DFT results

Crystal  System  Functional  Remark  Shorter reacting C-O distance at the transition state [Å]  Larger reactive C-O separation at the transition state [Å]  d(Mo–O) of the reacting pair at the TS [Å]
amorphous TiO₂ surface bearing 4.1 OH groups per nm²  reaction O-[C6H11]* + MoO2Cl2 → O-MoOCl2(O[C6H11])* at a full inhibitor layer of 3-hexyne (bound by hexyne + H* → C6H11*; 2.7 per nm²), less one molecule per cell,, A = 1.46 nm² per cell  r2SCAN+rVV10  one patch of a glass that a learned potential made  1.42  1.80  2.16